Simulation summary

Q: What does GGA-PBEsol give for BaAuTeF (P4/nmm, No. 129)?
A: The average electron effective mass is 0.35 m_0.

Task: estimate the GGA-PBEsol result for Al3As2Sb (P3m1, No. 156) (remark: doubtful).
Answer: static relative permittivity 12

Task: estimate the PBE0 result for V2O5 (R-3m, No. 166).
Answer: calculated electronic band gap 4.1 eV
As measured, V2O5 (Pmmn) has a band gap of 2.34 eV.

Task: estimate the GGA-PBE result for Cs2MoHgF6 (Fm-3m, No. 225).
Answer: volume 25 Å^3/atom

Task: estimate the GGA-PBE result for ordered Sn0.25Si0.75 (P-4m2, No. 115).
Answer: bulk modulus B 68 GPa

Q: What does MACE-MPA-0 (machine-learned potential) give for ordered Ge1.5Si1.5N4 (Pm, No. 6) (-1.2% biaxial strain in the (100) plane)?
A: The E_strain is 4.042 meV/atom and the avg. in-plane stress (+ = tension) is -4.693 GPa.

Task: estimate the GGA-PBE result for rutile SnO2 (P4_2/mnm, No. 136) (-1.6% biaxial strain in the (001) plane).
Answer: hole effective mass (harmonic mean over directions) 1.358 m_0, E_strain 5.451 meV/atom and avg. in-plane stress (+ = tension) -4.470 GPa

Task: estimate the r²SCAN result for ZrSi3O8 (Fmm2).
Answer: average electron effective mass 0.74 m_0